crystal, system, theory, remark, stable charge state q for E_F = E_V (Si) [e], stable charge state at the Si CBM [e]
near-interface hydrogen interstitial in SiO2/Si(001) model 2, "7.3 Å into Si from interface 1, 2 Si bonds at q = +1, 1 Si bonds at q = -1", TASK, one site in one model; shallow levels aren't counted; its depth differs with its charge, 1, -1
regular Si-Si bond with added F near the interface of Si4O5N2 on Si(001), at a depth of 1.0 Å in the Si from interface 1, r2SCAN, one site in one model; shallow levels aren't counted; the defect moves or rebonds away from this site, 1, 0.00
nitrogen vacancy near the Si3N4/Si(111) interface, "layer: amorphous Si3N4, distance from interface 2: 1.2 Å, bonded atoms: 3 Si", TASK, one site in one model; shallow levels aren't counted, 1, -1